DFT results

formula  space group  system  functional  remark  result  experiment
CsKPdCl4  Pmmm  -1.5% biaxial strain in the (001) plane  DFT-PBEsol  -  static permittivity 5.1  -
bcc elemental tantalum  -  -  DFT-r2SCAN  -  calculated band gap 0.00 eV  band gap 0 eV (a metal, no gap)
orthorhombic intermetallic Y$_{2}$PtAl  Amm2  -  DFT-r2SCAN  -  energy of formation -0.91 eV/atom  -
monoclinic SrZrP$_{2}$O$_{8}$  C2/m  -  r²SCAN+D3(BJ)  -  mean electron mass 1.91 m_e  -
tetragonal Zn$_{2}$SnSiAs$_{4}$  I$\bar{4}$2m  (001) biaxial strain, ε = +0.8%  PET-OMAD-S (machine-learned potential)  -  volume 23.3 Å³/atom  -
hexagonal silver vanadium gallium carbide (AgV$_{4}$GaC$_{2}$)  P$\bar{6}$m2  -  r²SCAN+SOC  -  volume 12.1 Å³/atom  -
cubic In$_{4}$As$_{3}$Bi  P$\bar{4}$3m  -  revTPSS  -  volume 30.9 Å³/atom  -
rhombohedral V$_{2}$CGe  R3m  -  RPA@r²SCAN  -  energy of formation -0.49 eV/atom  -
tetragonal cesium rubidium calcium antimonide (CsRbCa$_{2}$Sb$_{2}$)  P4mm  -  DFT-PBEsol  doubtful  mean electron mass 0.59 m_e  -
hcp calcium metal  -  -  DFT-r2SCAN  without LO-TO splitting  top optical phonon 155 cm-1  -
rhombohedral tungsten molybdenum oxide (WMoO$_{6}$)  R3m  under an applied pressure of 4 GPa  N12  -  volume 13.5 Å³/atom  -
orthorhombic Al$_{4}$NP$_{3}$  Amm2  under an applied pressure of 12 GPa  MACE-MPA-0 (machine-learned potential)  -  volume 16.0 Å³/atom  -
monoclinic Ga$_{2}$InNSbAs  Cm  -  DFT-r2SCAN  -  volume 21.6 Å³/atom  -
cubic intermetallic MgLaScCd  F$\bar{4}$3m  under uniaxial strain of +2% in the [100] direction, other dimensions fixed  DFT-r2SCAN  without LO-TO splitting  top optical phonon 213 cm-1  -
monoclinic strontium copper lanthanum selenide (SrCuLaSe$_{3}$)  P2$_{1}$/m  -  PET-OMAD-S+D3(BJ) (machine-learned potential)  without LO-TO splitting  top optical phonon 196 cm-1  -
monoclinic SnPbGe$_{2}$CSi$_{3}$  Pm  -  DFT (LDA)  -  volume 20.8 Å³/atom  -